Cd2CrOsO6 (R3)
functional: r2SCAN meta-GGA
r²SCAN-calculated μ_0M_s: 0.00 T

cubic elpasolite K2NaCrF6
functional: DFT (PBE)
maximum local magnetic moment: 2.37 μB
net magnetization: 0.00 T
ferromagnetic stabilization energy relative to the lowest competing magnetic order: 0.0 meV per magnetic atom